Simulation summary

rubidium sodium tantalum oxide Rb₂NaTa₃O₉ (P-3m1)
functional: MACE-MPA-0 (machine-learned potential)
volume per atom: 13 A^3/atom

BiBaAsO₆ (P312)
functional: PBEsol
elastic modulus C33: 107.1 GPa
elastic modulus C44: 33.65 GPa
Poisson's ratio (Voigt–Reuss–Hill average): 0.316
longitudinal wave speed c_L in a polycrystal: 4.802 km/s
isotropic aggregate V_S: 2.489 km/s
Debye temperature derived from elastic moduli: 333.0 K

rubidium potassium palladium bromide RbKPdBr₄ (Pmmm), +2.25% shear strain between [001] and [100]
functional: PBEsol
calculated E_g (direct): 1.256 eV

ordered GeS₀.₂₅Se₀.₂₅Te₀.₅ (R3m), -1% biaxial strain in the (0001) plane
functional: r2SCAN
length of lattice vector a: 3.985 Å
c lattice constant: 43.61 Å
density: 5.454 g cm⁻³
average nearest-neighbor distance ⟨d_NN⟩: 2.681 Å
shortest center-to-vertex distance in the Ge coordination polyhedron: 2.564 Å
maximum first-shell bond length around germanium: 3.318 Å

Hf2Sn (I4/mcm)
functional: r2SCAN
density: 11.93 g cm⁻³
average nearest-neighbor distance ⟨d_NN⟩: 2.874 Å
length of lattice vector a: 6.879 Å
c lattice constant: 5.599 Å
mean distance d_avg of the 10 nearest atoms from the Sn site: 2.937 Å

B₃N₂P (I-4m2), +1.5% uniaxial strain along [100]
functional: PBEsol
volume per atom: 8 A^3/atom

La₂Pd₂PBiO₂ (P4mm), at 5 GPa
functional: r2SCAN
calculated electronic band gap: 0.0 eV

Ti₂N₂S (I4/mmm)
functional: SG4
volume per atom: 16 A^3/atom

LaAu2Cd (Fm-3m)
functional: PET-OMat-S (machine-learned potential)
heat of formation: -0.7 eV atom⁻¹

intermetallic Ag₃Cd (Pm-3m)
functional: WC
mean density of states in a window of roughly ±0.2 eV centred on E_F: 0.274 states/eV per atom
avg. Fermi velocity v_F: 12.62 10⁵ m/s

PbCdSe2 (P4/nmm)
functional: HSEsol
volume per atom: 25 A^3/atom

Zn2Cd2Se2TeS (P1)
functional: r2SCAN
remark: without LO-TO splitting
highest phonon wavenumber at q = 0 (without LO–TO splitting): 285 cm⁻¹

gallium aluminum phosphide GaAl₂P₃ (I-4m2), +1% biaxial strain in the (001) plane
functional: DD-r2SCANH
calculated E_g (direct): 2.582 eV

ordered Mg₀.₂₅Zn₀.₇₅Se₀.₅Te₀.₅ (P3m1), at 2 GPa
functional: HSE06
(V − V_0)/V_0: -3.693 %

Hf₃CO₂ (I4/mmm), on the lattice of Hf3CN2
functional: PBEsol
mean density of states in a window of roughly ±0.2 eV centred on E_F: 0.402 states/eV per atom
free-carrier plasma energy averaged over all directions: 7.672 eV
unscreened plasma energy in the basal plane: 7.599 eV
unscreened plasma frequency along c: 7.817 eV
orientation-averaged ρλ product: 6.976 10⁻¹⁶ Ω m²
(ρλ)_ab: 7.210 10⁻¹⁶ Ω m²

Mg₃BN₃ (magnesium boron nitride) (P4/mmm)
functional: PBEsol
calculated E_g (direct): 0.408 eV